{"compound": "NaTiO(PO4)", "space_group": "Pna21", "method": "r²SCAN", "shortest P–O distance [Å]": 1.53, "shortest Ti–O distance [Å]": 1.74, "shortest Na–O distance [Å]": 2.36}
{"compound": "Fe4VTi", "space_group": "F-43m", "method": "r²SCAN", "mean atoms-in-molecules (AIM) charge on Ti [e]": 1.32, "mean atoms-in-molecules (AIM) charge on V [e]": 0.84, "mean atoms-in-molecules (AIM) charge on Fe [e]": -0.54}